Formula  Symmetry  Case  Method  Remark  Result
(100) HfTi4N surface  C2/c  -  GGA-PBEsol  -  surface energy 2.2 J/m2
Co2Al3  P-3m1  -  r2SCAN meta-GGA  -  root-mean-square Fermi velocity 4.03 10⁵ m/s; plasma frequency along a 4.95 eV; plasma frequency along b 4.95 eV; plasma frequency along c 4.36 eV
CuAlGeS4  I-4  -  HSE06 hybrid DFT  -  theoretical band gap 3.0 eV
SrV2O6  C2/c  -  r2SCAN+U  -  bulk modulus 30 GPa
RbCdScTe3  Cmcm  (130) surface  r2SCAN+rVV10  -  surface energy 0.4 J/m2
(11-26) CaLu2Co9 surface  R-3m  -  r2SCAN meta-GGA  -  surface energy 1.8 J/m2
O3-NaTiO2  -  -  r2SCAN meta-GGA  -  width of the clear window above the lowest plasmon 3.05 eV; chroma C* 36; lightness L* 32; redness a* 36; yellowness b* -3; least plasma energy over polarisations 0.03 eV
InSiS3  P1  (1-10) surface  r2SCAN+rVV10  may be polar  surface energy 0.5 J/m2